Simulation summary

r2SCAN+rVV10 run on clean (110) facet of Mo, reaction Mo(CO)6 → Mo(CO)5* + CO* at a full inhibitor layer of 1,3-dimethylimidazol-2-ylidene (bound by IMe → C5H7N2* + ½ H2; 2.6 per nm²), surface cell area 1.54 nm² (remark: an unconfirmed saddle; the inhibitors move aside, over an unknown barrier) finished: reacting Mo-C distance at the transition state (shorter of two) = 2.87 Å, reacting Mo-C distance at the transition state (longer of two) = 3.43 Å
r2SCAN+rVV10 run on clean (110) facet of W, reaction Mo(CO)6 → Mo(CO)5* + CO* at a full inhibitor layer of pyrrole (bound by pyrrole → C4H4N* + ½ H2; 4.7 per nm²), surface cell area 1.48 nm² (remark: an unconfirmed saddle; the inhibitors move aside, over an unknown barrier) finished: reacting Mo-C distance at the transition state = 2.49 Å, reacting Mo-W distance at the transition state = 4.72 Å, reacting C-W distance at the transition state = 3.00 Å